{"formula": "KTlInTaSe4", "sg": "No. 23", "xc": "N12", "enthalpy of formation [eV atom⁻¹]": -0.64}
{"formula": "Sc2InS", "sg": "No. 166", "xc": "optB88-vdW", "remark": "doubtful: it includes the strain energy of another functional's geometry", "enthalpy of formation [eV atom⁻¹]": -1.29}
{"formula": "LaTi2Si4", "sg": "No. 139", "xc": "hybrid DFT (HSE06)", "remark": "doubtful: it includes the strain energy of another functional's geometry", "enthalpy of formation [eV atom⁻¹]": -0.54}
{"formula": "Hg6ZnS2Se5", "sg": "No. 160", "xc": "DFT (LDA)", "remark": "doubtful: it includes the strain energy of another functional's geometry", "enthalpy of formation [eV atom⁻¹]": -0.25}
{"formula": "TiTaSb", "sg": "No. 139", "xc": "rev-vdW-DF2", "enthalpy of formation [eV atom⁻¹]": -0.25}
{"formula": "Cd4SSe3", "sg": "No. 156", "xc": "DFT (r2SCAN)", "enthalpy of formation [eV atom⁻¹]": -0.77}
{"formula": "Al4N3P", "sg": "Pm", "xc": "PBEsol+D3(BJ)", "remark": "doubtful: it includes the strain energy of another functional's geometry", "enthalpy of formation [eV atom⁻¹]": -1.04}
{"formula": "Si5Ge", "sg": "No. 119", "xc": "WC", "remark": "doubtful: it includes the strain energy of another functional's geometry", "enthalpy of formation [eV atom⁻¹]": 0.01}
{"formula": "Sc2ZrPt3", "sg": "No. 71", "xc": "DFT (r2SCAN)", "enthalpy of formation [eV atom⁻¹]": -1.27}
{"formula": "AgTlTe", "sg": "No. 62", "lab value": "formation enthalpy -62.8 kJ/mol (298 K, EMF)", "xc": "hybrid DFT (HSE06)", "remark": "doubtful: it includes the strain energy of another functional's geometry", "enthalpy of formation [eV atom⁻¹]": -0.29}
{"formula": "Ba2Sr2Ti2Te7Se", "sg": "P1", "xc": "DFT-PBEsol", "enthalpy of formation [eV atom⁻¹]": -1.28}
{"formula": "CaMg2Sb2", "sg": "P-3m1", "xc": "DFT (LDA)", "enthalpy of formation [eV atom⁻¹]": -0.76}
{"formula": "SnSi3", "sg": "No. 44", "xc": "PET-OMat-S (machine-learned potential)", "enthalpy of formation [eV atom⁻¹]": 0.14}
{"formula": "cubic perovskite CsVF3", "xc": "DFT (r2SCAN)", "enthalpy of formation [eV atom⁻¹]": -3.06}
{"formula": "Mg2GeO4", "sg": "No. 164", "xc": "DFT (LDA)", "remark": "doubtful: it includes the strain energy of another functional's geometry", "enthalpy of formation [eV atom⁻¹]": -2.63}
{"formula": "delta′-NbN", "sg": "P63/mmc", "lab value": "NbN (phase not stated): formation enthalpy -59 kcal/mol, or -1.28 eV/atom (298 K)", "xc": "RPA@r2SCAN", "enthalpy of formation [eV atom⁻¹]": -1.22}